crystal  case  theory  remark  most stable charge state over the full EF range of the a-InGa3Zn2O8 bandgap [e]
O vacancy with added F near the amorphous HfO2/amorphous InGa3Zn2O8 interface  0.7 Å into the amorphous InGa3Zn2O8 from interface 1  r²SCAN  one site in one model; shallow levels aren't counted  1